r2SCAN run on TiN [Fm-3m], free-standing 1.48 nm thick (100) film, 7 atomic layers finished: density of states at the Fermi level = 0.432 states/(eV atom)
PBEsol on rescaled r2SCAN geometries run on tetragonal molybdenum disilicide [I4/mmm], free-standing 1.17 nm thick (001) film, 9 atomic planes, both surfaces ending in Si 1.29 Å above the adjacent Mo plane as cut, ordered F overlayer adsorbed on the upper surface at a coverage of 9.7 atoms nm⁻² finished: density of states at the Fermi level (per atom of the conductor) = 0.317 states/(eV atom)
PBEsol on rescaled r2SCAN geometries run on cubic iridium [Fm3̄m], free-standing 0.68 nm thick (110) film, slab of 5 atomic layers, ordered F adlayer (9.5 atoms/nm²) on the top surface (remark: functionals differ widely on its moments) finished: density of states at the Fermi level (per atom of the conductor) = 1.53 states/(eV atom)
LDA on PBEsol geometries run on RuAl (amorphous), from a melt-quench simulation (remark: one sample is partly crystalline; a learned potential made the glass) finished: density of states at the Fermi level = 0.69 states/(eV atom), energy above the Pm-3m crystal = 0.343 eV/atom
PBEsol run on amorphous Rh65Al35, melt-quenched (remark: a learned potential made the glass) finished: density of states at the Fermi level = 0.84 states/(eV atom)
r2SCAN run on cubic rhodium metal [Fm3̄m], free-standing 2.28 nm thick (100) film, 12 monolayers finished: density of states at the Fermi level = 1.38 states/(eV atom)
LDA on PBEsol geometries run on trigonal Al3 Pt2 [P3̄m1], randomly placed Pt atoms on Al sites, defect-to-lattice-site ratio 6.0:100, corresponding to 10% of the aluminum positions finished: density of states at the Fermi level = 0.29 states/(eV atom)
RPBE on rescaled r2SCAN geometries run on orthorhombic titanium disilicide [Fddd], free-standing 0.79 nm diameter [001] nanowire, a < b < c setting, 30 atoms per wire unit cell, composition Ti₁₀Si₂₀ (remark: partly reconstructed from the ideal cut) finished: density of states at the Fermi level (broadened, with the Fermi level inside its gap) = 0.184 states/(eV atom)
PBEsol + non-self-consistent spin-orbit coupling on rescaled r2SCAN geometries run on hexagonal molybdenum phosphide [P6̄m2], free-standing 0.92 nm diameter [10-10] nanowire, modeled as a periodic Mo₁₃P₁₃ cell of 26 atoms (remark: functionals differ widely on its moments) finished: density of states at the Fermi level = 0.672 states/(eV atom)
RPBE on rescaled r2SCAN geometries run on NiAl [Pm-3m], free-standing 1.21 nm thick (110) film, 6 atomic layers, with 8.6 N atoms/nm² adsorbed in an ordered layer on the top face finished: density of states at the Fermi level (per atom of the conductor) = 0.540 states/(eV atom)
RPBE on rescaled r2SCAN geometries run on cubic aluminum [Fm3̄m], free-standing 0.76 nm diameter [110] nanowire, 8 atoms per unit cell finished: density of states at the Fermi level = 0.654 states/(eV atom)
PBEsol on rescaled r2SCAN geometries run on cubic tantalum metal [Im3̄m], free-standing 1.87 nm thick (110) film, 8 monolayers finished: density of states at the Fermi level = 1.23 states/(eV atom)
RPBE on rescaled r2SCAN geometries run on Ru [P63/mmc], free-standing 0.49 nm diameter [0001] nanowire, 6 atoms per repeat finished: density of states at the Fermi level = 0.999 states/(eV atom)
LDA on PBEsol geometries run on hexagonal titanium [P6₃/mmc], randomly placed Si atoms on Ti sites, 3.1 defects per 100 lattice sites finished: density of states at the Fermi level = 1.0 states/(eV atom)
RPBE on rescaled r2SCAN geometries run on Mo [Im-3m], free-standing 1.12 nm thick (110) film, 5 atomic layers, with 7.1 H atoms/nm² adsorbed in an ordered layer on the top face finished: density of states at the Fermi level (per atom of the conductor) = 0.852 states/(eV atom)
r2SCAN run on cubic Al1 Pt1 [P2₁3], free-standing 1.22 nm thick (100) film, 10 layers of atoms, each face ending in aluminum and platinum, cut 0.92 Å above the Al/Pt layer beneath finished: density of states at the Fermi level = 0.206 states/(eV atom)